First-principles data

Compound & Space group & Functional & Calculated band gap [eV] \\
\hline
(NH4)2Mn(SO4)F3 & P21/c & HSE06 & 3.9 \\
K$_2$BiScTe$_4$ & P2/m & HSE06 & 2.1 \\
Na$_4$Zn$_2$GeSi & Amm2 & HSE06 & 0.0 \\
NiRh$_3$Ga & Cmcm & HSE06 & 0.0 \\